{"formula": "LiAlH₄", "sg": "P4̄3m", "xc": "GGA-PBEsol", "lowest optical phonon frequency at Γ (imaginary shown as negative) [1/cm]": 247.0, "average ε∞": 3.387}
{"formula": "Co₂HfSi₂", "sg": "I4/mmm", "case": "uniaxially strained by +1.6% along [001]", "xc": "PET-OMAD-S (machine-learned potential)", "lowest optical phonon frequency at Γ (imaginary shown as negative) [1/cm]": 140.1}